CCSD(T)//ωB97X-D3(BJ) predicts that the process HNCO(g) + e⁻ → HNC(g) + O⁺(g) + 2e⁻ (parent molecule: isocyanic acid) has a thermochemical threshold at 0 K of 19.15 eV.
HSE06 on r2SCAN geometries gives a Ga atom (bonded to 4 O; 2.73 Å from the defect) at interstitial H (charge +1; as a hydroxyl; nearest metals Ga at 2.3 Å, Zn at 2.6 Å, Ga at 2.7 Å, Zn at 2.9 Å and Zn at 3.1 Å) in a-Ga-Zn-O (cation ratio Ga:Zn = 1:5) (remark: such values missed their lab check; a learned potential made the glass) a NQCC C_Q for Ga-71 of 13.5 MHz.
r2SCAN+rVV10 predicts that an antipolar Pbca Hf0.5Zr0.5O2 (010) slab in vacuum (6 cation layers) (indexed on a 10.0 × 5.2 × 5.1 Å cell, Hf and Zr in alternate planes, with 2 H2O taken up on each face per 51 Å² cell) (remark: not checked against measurements; sensitive to the arrangement of H) has an abs. face-to-face vacuum-level offset of 0.26 eV and a change in ionization potential relative to the bare film (from the bulk VBM, averaged over both surfaces) of -1.44 eV.
ωB97M-V/SMD//B3LYP-D4 gives the intermediate in the aqueous oxidation of the Si-C bond of Si(OH)3-CH3 (a cluster model of a low-k organosilicate) by H2SO5 (3 further explicit waters, etchant at 1 mol/L, its parts already together, multistep oxidation; at this point: adduct) a Si–C(leaving group) Wiberg bond index of 0.78, a net atomic charge of the silicon centre from intrinsic atomic orbitals of 1.78 e and an IAO-derived partial atomic charge on the C being displaced of -0.93 e.
DFT-HSE06 gives H_i point defect near the interface of a-HfO2 on a-InGaZnO4 (1.7 Å into the amorphous HfO2 from interface 1, bonded to 1 O at charge +1, bonded to 1 O at charge -1) (remark: one site in one model; one charge is only metastable; the H stays a proton, with its electrons on the stack's own atoms; this method missed its lab check) a (+1/-1) charge transition level above the VBM of amorphous InGaZnO4 of 3.37 eV, an E_C − E_t (+1/-1, a-InGaZnO4) of -0.74 eV, a (+1/-1) charge transition level above the VBM of amorphous HfO2 of 3.06 eV and an E_C − E_t (+1/-1, a-HfO2) of 2.49 eV.
rev-vdW-DF2 predicts that solid W(C11H19N2)2(NtBu)2 (C11H19N2 has SMILES CC(C)(C)c1cc(C(C)(C)C)[n-]n1) (molecular crystal, space group P21/c, 4 formula units per primitive cell) has a d_avg(W–N) of 2.051 Å, a shortest intermolecular H···H distance of 2.13 Å, a closest approach of carbon and hydrogen atoms in different molecules of 2.78 Å and a shortest intermolecular C···C distance of 3.53 Å.
ωB97X-D3(BJ) gives gaseous HfCl3(acac)⁺ (doublet, cation of: (acetylacetonato)trichlorohafnium) a zero-point vibrational energy of 3.128 eV.
r2SCAN-D4//ωB97X-D3(BJ) predicts that the gas-phase dissociative electron attachment e⁻ + ZrCpF2 → ZrCpF + F⁻ (remark: not checked against measurements) has a thermochemical threshold at 0 K of 3.37 eV.
r2SCAN ΔSCF predicts that an In atom (neighbours O at 2.10, 2.14, 2.14 and 2.21 Å; H at 1.80 Å; nearest metal In at 3.32 Å; 1.8 Å from the defect) at an O vacancy holding one H (charge -1; as H on metal; the missing O was bonded to 4 In; nearest metals In at 1.7 Å, In at 1.9 Å, In at 2.2 Å, In at 3.1 Å and In at 3.7 Å) in amorphous oxide with a metal composition of In:Ga:Zn = 10:1:1 (remark: not checked against measurements; a learned potential made the glass; it may ionize in a larger cell; metals trap two of the electrons, and in HSE06 such forms are almost never as stable as charge +1; without the cell's charged background, about 0.2 eV higher per unit of positive charge) has a ΔE_B(In 3d) with respect to the pristine-film In average of 0.16 eV.
HSE06-D3(BJ)//r2SCAN+rVV10 predicts that the reaction NH2* + aniline → NHPh* + NH3 on aminated monoclinic HfO2(001), with 3.8 bridging NH2 and 3.8 bridging OH per nm² (1.06 nm² cell) (remark: not checked against measurements; the slab has a lower form) has an adsorbed-product state energy with respect to the isolated reactants of -0.30 eV, a reaction energy between isolated reactants and isolated products of 0.00 eV and a desorption energy of the gaseous by-product of 0.29 eV.
DFT-HSE06 gives an adatom of Bi on free-standing monolayer InSe (remark: lacks dispersion, which matters here; not checked against measurements) a binding energy of the free neutral atom to the sheet (positive if bound) of 0.06 eV.
r2SCAN+SOC predicts that Au (r2SCAN structure) has a resistivity–mean free path product, constant-λ approximation of 8.54 ×10⁻¹⁶ Ω m².
DFT-HSE06 gives Ar migration by the interstitial mechanism in zinc-blende SiGe (F-43m) (an ordered alloy, path: the lowest for long-range travel, charge 0) (remark: not checked against measurements) a lowest principal component of the activation elastic dipole tensor, transition state minus the orientation average of the ground state (positive if the crystal expands) of -13.2 eV, an intermediate principal value of the saddle-point elastic dipole tensor relative to the orientation-averaged ground state (positive = expansive) of 8.1 eV and a highest principal value of the activation elastic dipole tensor (saddle point minus orientation-averaged ground state, positive for expansion) of 8.1 eV.
DFT-r2SCAN predicts that ZrO2, tetragonal, S.G. P42/nmc, 12.5% of cation sites occupied by Ce (clamped to the polar phase's (001) plane at 0% biaxial strain, in its own lowest orientation, one quasi-random Zr28Ce4O64 cell) (remark: not checked against measurements) has an average ion-clamped dielectric constant ε_∞ of 5.30.
DFT-HSE06 predicts that the hydrogen-titanium pair (H_i–Ti_Si) in β-Si3N4 (charge -2, spin 1/2, about Cs symmetry, nucleus: N with 2 Si at 1.67 Å and 1 Ti at 1.93 Å, 1.93 Å from the atom with the most spin) has an integrated p spin density inside the atomic PAW sphere of -0.012 electrons.
PBEsol ΔSCF on r2SCAN+rVV10 geometries predicts that a Cl atom (bonded to Zr of the surface; accepting an H bond from O) of reacted SiHCl3 (split into Cl2HSi (on O and Zr) and Cl (on Zr)) on hydroxylated monoclinic ZrO2 (-111) facet with 4.5 μ-OH groups per nm² (coverage 0.75 per nm²) (remark: its lab check passed, but had no case like this; other products may be lower) has an E_B(Cl 2p3/2) (adsorbate-free surface E_vac = 0, calibrated to one experimental line) of 203.14 eV.